Computed values

## scheelite-type calcium molybdenum oxide (I4_1/a), H-on-O substitution, 1 out of 16
DFT (PBEsol) results
net spin moment of the cell: 1 μB

## CaBi2ZrO6 (R3), Cd-on-Bi substitution (site 2 of 2), 1 out of 8
r2SCAN meta-GGA results
net spin moment of the cell: 1 μB
largest spin moment on one atom: 0.083 μB

## ordered Hg0.5Zn0.5C2N2Se2 (I-4), B-on-C substitution, 1 out of 8
r2SCAN+rVV10 results
net spin moment of the cell: 1 μB
largest spin moment on one atom: 0.250 μB

## Ge3Si3N8 (P-6), neutral F interstitial, 28-atom cell
DFT-LDA results
remark: doubtful
net spin moment of the cell: 0.052 μB
largest spin moment on one atom: 0.011 μB

## In2Si2O7 (indium pyrosilicate) (C2/m), As-on-O substitution (site 3 of 3), 1 out of 28
DFT (PBEsol) results
net spin moment of the cell: 1 μB
largest spin moment on one atom: 0.299 μB

## Ag2Cu2O3 (C222)
DFT (PBEsol) results
net spin moment of the cell: 2.111 μB
largest spin moment on one atom: 0.171 μB

## Li2VF6 (P4_2/mnm), Zn-on-Li substitution, 1 out of 8
r2SCAN meta-GGA results
net spin moment of the cell: 5 μB
largest spin moment on one atom: 1.149 μB

## cupric molybdate-III (P-1), F-on-O substitution (next to 1 Cu and 1 Mo), 1 out of 16
DFT-LDA results
remark: not the ground state; doubtful
net spin moment of the cell: 0.000 μB
largest spin moment on one atom: 0.000 μB

## β-zinc diphosphide, B-on-Zn substitution (site 1 of 2), 1 out of 8
DFT-LDA results
remark: doubtful
net spin moment of the cell: 0.000 μB
largest spin moment on one atom: 0.000 μB

## OsO2Cl2, I substituting for Cl in a sheet, 1 in 8
DFT-LDA results
remark: doubtful
net spin moment of the cell: 0.000 μB
largest spin moment on one atom: 0.000 μB

## InSiTe3 (P-31m), Bi-on-Si substitution, 16.7% Bi doping
r2SCAN+D3(BJ) results
remark: doubtful
net spin moment of the cell: 0.500 μB
largest spin moment on one atom: 0.096 μB

## Ca5MgS6 (C2/m), neutral Ca vacancy (site 1 of 3), 36-atom cell
DFT (PBEsol) results
remark: doubtful: the moment doesn't fit the electron count, so bands are partly filled on this k-mesh
net spin moment of the cell: 0.688 μB
largest spin moment on one atom: 0.094 μB

## chalcopyrite cadmium germanium diarsenide (I-42d), Re-on-Ge substitution, 1 out of 8
r2SCAN meta-GGA results
net spin moment of the cell: 0.909 μB
largest spin moment on one atom: 0.600 μB

## PdTl2F6 (P-3m1), Pb-on-Tl substitution, 1 out of 6
optB88-vdW results
net spin moment of the cell: 0.999 μB
largest spin moment on one atom: 0.196 μB

## cation-ordered rock-salt trilithium niobate, Cd-on-Li substitution, 1 out of 12
AM05 results
net spin moment of the cell: 0.999 μB
largest spin moment on one atom: 0.544 μB

## rhombohedral β-CuCNS, vanadium-on-Cu substitution, 12.5% V doping
r2SCAN meta-GGA results
net spin moment of the cell: 4 μB